In4Al3Sb7 in Cm, #8, neutral In-site vacancy (V_In) (site 1 of 4), simulation box of 42 atoms by HSE06 (remark: doubtful) -> total spin magnetic moment of the cell 1 Bohr magnetons
Ca2LaNbO6 in Pc, #7, Se substitutional on O (Se_O) (site 6 of 6), 1/24 substitution by HSE06 -> unit-cell parameter a 5.687 angstrom, cell length b 6.011 angstrom, unit cell dimension c 9.980 angstrom, mean dopant–nearest-neighbour distance 2.561 angstrom, change in cell volume per atom 3.627 %
Zr4AsSe5 in C2/m, #12 by optB86b-vdW -> density of states N(E) averaged over approximately EF ± 0.4 eV 0.406 states/eV per atom
Rb2PdP2 in Cmcm, #63, (100)-oriented surface, d_slab = 13.0 Å by PBEsol -> E_vac − E_VBM 2.22 eV
TaNi6Zn in P4/mmm, #123, neutral Ni-site vacancy (V_Ni) (next to 8 Ni, 2 Ta and 2 Zn), 32-atom supercell, referenced to the pure elements by MACE-MPA-0 (machine-learned potential) -> E_form 1.69 eV
IrO2 in P4_2/mnm, #136, Cu substitutional on Ir (Cu_Ir), 1/16 substitution by PBEsol (remark: doubtful) -> substitution energy 0.91 eV
Ni3InSnS2 in R-3m, #166, neutral In-site vacancy (V_In), simulation box of 28 atoms by PBEsol+DMFT -> largest local d moment surviving at long times in the paramagnet 0.071 Bohr magnetons, max. d-shell μ_inst 0.988 Bohr magnetons
In3Al2NP4 in Cm, #8 by HSE06 -> formation energy from the elements -0.41 eV/atom
KRhSeS in C2/m by LAK (remark: doubtful: it includes the strain energy of another functional's geometry) -> mixing enthalpy with respect to P-3m1 KRhSe2 and P-3m1 KRhS2 11.75 meV per atom
Al6As5Sb in Pmm2, neutral Al vacancy (site 2 of 4), 48-atom cell, from the pure elements by r2SCAN -> E_form 4.60 eV
MgLaSn in I4/mmm, #139, (001)-oriented surface, d_slab = 8.2 Å by r2SCAN -> work function φ 2.71 eV
Cd5S3Te2 in Imm2, #44 by TPSS (remark: doubtful: it includes the strain energy of another functional's geometry) -> formation energy from the elements -0.50 eV/atom
Bi2PoSe2 in R3m, #160, nanosheet, number of layers: 1 by rVV10 (remark: doubtful) -> electron affinity χ 5.32 eV
Pt6Cu5Al in Cmmm, #65, (010)-oriented surface, d_slab = 17.6 Å by LDA (remark: doubtful: it includes the strain energy of another functional's geometry) -> surface energy γ 2.47 J/m²
YPt2Ge in Pnma, #62 by PBEsol -> Debye temperature from elastic wave velocities 269.4 K
4H-ZnS, Nb substitutional on Zn (Nb_Zn) (site 2 of 2), 1/16 substitution by r2SCAN -> unit-cell parameter a 3.834 angstrom, unit cell dimension c 12.50 angstrom, average nearest-neighbor distance at the 4-coordinate dopant site 2.450 angstrom, change in cell volume per atom 1.631 %
Ba3Ta2TiO9 in P-3m1, #164, neutral Ta-site vacancy (V_Ta), simulation box of 45 atoms by r2SCAN -> average outward breathing displacement of the defect's nearest neighbours 0.247 angstrom, greatest distance moved by any host atom 0.280 angstrom
CaMn6As4 in P-6m2, #187, neutral Ca-on-As antisite defect (Ca_As) (9-fold site), 33-atom supercell, referenced to the pure elements by r2SCAN (remark: not the ground state) -> E_form 4.55 eV
Li2MgZrSe2S2 in P2/m, #10 by TASK -> me* 0.41 m_e
Sr3Ag11 in C2/m, #12, Ca substitutional on Sr (Ca_Sr) (16-fold site), 1/6 substitution by HSE12s -> density of states N(E) averaged over approximately EF ± 0.4 eV 0.308 states/eV per atom
TaRhAl2 in P4/mmm, #123, Hf substitutional on Ta (Hf_Ta), 1/8 substitution by PBEsol -> density of states N(E) averaged over approximately EF ± 0.4 eV 0.327 states/eV per atom
Pd8InGa2 in Immm, #71 by r2SCAN -> density of states N(E) averaged over approximately EF ± 0.4 eV 0.372 states/eV per atom
Cr4ZnC2P in P-6m2, #187, In substitutional on Zn (In_Zn), 1/4 substitution by HSE06 (remark: doubtful: it includes the strain energy of another functional's geometry) -> substitution energy -8.66 eV
Y3PtZn2 in P-3m1, #164, neutral Y-site vacancy (V_Y) (8-fold site), 36-atom supercell, referenced to the pure elements by PBEsol (remark: doubtful) -> E_form 2.37 eV
chalcopyrite AgAlS2 by PET-OMat-S (machine-learned potential) -> isotropic shear modulus μ (Hill approximation) 19.83 GPa, VRH Young's modulus 53.88 GPa, elastic tensor component C11 83.77 GPa, elastic tensor component C12 55.01 GPa, elastic tensor component C13 54.90 GPa, elastic tensor component C33 75.64 GPa
ZnHfN2 in P3m1, #156 by HSE06 -> formation energy from the elements -1.06 eV/atom
Sr12SiGe3O4 in Pm, #6 by PBEsol -> mixing enthalpy with respect to Pnma Sr3SiO and Pnma Sr3GeO 0.007 meV per atom
SnO in P2_12_12_1, #19 by HSE06 -> unit-cell parameter a 5.027 angstrom, cell length b 5.572 angstrom, unit cell dimension c 11.50 angstrom, ρ 5.558 g/cm3, mean NN distance 2.090 angstrom, smallest interatomic separation 2.086 angstrom; vs measured: SnO (tP4, P4/nmm): density 6.45 g/cm³
Sc6Te5BrS6 in P-1, #2, pair in the far arrangement by PBEsol (remark: doubtful: this method may have relaxed the cell to another structure than the given one) -> density of states N(E) averaged over approximately EF ± 0.4 eV 0.352 states/eV per atom, pair interaction energy E_int (negative values indicate attraction) -0.087 eV
MgCd4S5 in R3m, (11-20) surface, 4.1 Å film by HSE06 -> E_vac − E_VBM 6.73 eV
MgSn3O4, nanosheet by r2SCAN -> electron affinity χ 2.63 eV
FeCoNi2 in P-3m1, (10-10) surface, 4.3 Å film by HSE06 -> density of states N(E) averaged over approximately EF ± 0.2 eV 0.306 states/eV per atom, spin polarisation near the Fermi level -26.36 %, maximum local spin moment 3.252 Bohr magnetons